a Si dangling bond (backed by three O) with added S near the interface of SiO2 on Si0.75Ge0.25(001) strained to Si (3.6 Å into the a-SiO2 from interface 2) was studied in HISS (remark: one site in one model; shallow levels aren't counted; a lower structure may be missing), where its equilibrium charge state with E_F = E_VBM of Si0.75Ge0.25 equals 0.00 e and its thermodynamically stable charge state at E_F = E_CBM in Si0.75Ge0.25 equals -1 e.